Computed values

Formula & Space group & Method & Cu–Cu nearest-neighbor distance [Å] & Pd–Cu nearest-neighbor distance [Å] & Pd–Pd nearest-neighbor distance [Å] & Sr–Pd nearest-neighbor distance [Å] \\
\hline
SrPd8Cu4 & I4/mmm & r2SCAN & 2.48 & 2.57 & 2.66 & 3.14 \\